r2SCAN meta-GGA gives a Zn atom (bonded to 4 O; 2.78 Å from the defect) at interstitial H (charge -1; as a hydroxyl; nearest metals In at 2.6 Å, Zn at 2.6 Å, Ga at 2.7 Å, In at 2.7 Å and In at 2.7 Å) in InGaZnO4 (amorphous) (remark: not checked against measurements; a learned potential made the glass; metals trap two of the electrons, and in HSE06 such forms are almost never as stable as charge +1; without the cell's charged background, about 0.2 eV higher per unit of positive charge; with the core hole its sign may differ) an initial-state Zn 1s binding-energy shift (relative to its element's mean in the defect-free film) of -0.35 eV and an initial-state Zn 1s binding-energy shift (relative to the same atom without the defect) of -0.07 eV.